First-principles data

With rev-vdW-DF2, we obtain for SiH2 on Ru/Si-terminated RuSi(110) (CsCl type) with 8.2 Si/nm² precoverage (0.97 nm² surface supercell) a shortest bond from adsorbate Si to surface Ru of 2.46 Å and a Si-H bond length within the adsorbate of 1.50 Å.